Crystal, Space group, Theory, Result
Al₂Fe₉V, P4/mmm, r2SCAN, plasma frequency 3.19 eV; rms Fermi velocity 3.35 ×10⁵ m/s; resistivity times mean free path 19.2 ×10⁻¹⁶ Ω m²; lowest plasma frequency 2.72 eV; highest plasma frequency 3.40 eV; resistivity times mean free path along best axis 17.0 ×10⁻¹⁶ Ω m²
Cr₆GaGe₅Sc, Pm, r2SCAN, plasma frequency 1.69 eV; rms Fermi velocity 2.50 ×10⁵ m/s; resistivity times mean free path 45.4 ×10⁻¹⁶ Ω m²; lowest plasma frequency 0.94 eV; highest plasma frequency 2.15 eV; resistivity times mean free path along best axis 30.6 ×10⁻¹⁶ Ω m²
NdPt2Ge2, P4/nmm, r2SCAN, plasma frequency 4.71 eV; rms Fermi velocity 5.74 ×10⁵ m/s; resistivity times mean free path 13.5 ×10⁻¹⁶ Ω m²; lowest plasma frequency 2.63 eV; highest plasma frequency 5.46 eV; resistivity times mean free path along best axis 10.2 ×10⁻¹⁶ Ω m²
Pt7Bi, Fm-3m, r2SCAN, plasma frequency 3.73 eV; rms Fermi velocity 2.63 ×10⁵ m/s; resistivity times mean free path 10.3 ×10⁻¹⁶ Ω m²